Calculated properties

BN in F-43m, Si on B's site next to a vacancy of B, charge +1, spin 3/2, about Cs symmetry, nucleus: B with 4 N at 1.53 to 1.58 Å, 3.09 Å from the atom with the most spin, mean of 2 alike
functional: r2SCAN on HSE06 geometries
¹¹B quadrupolar coupling constant C$_Q$: 0.31 MHz
atomic spin population (Voronoi partitioning): -0.009 electrons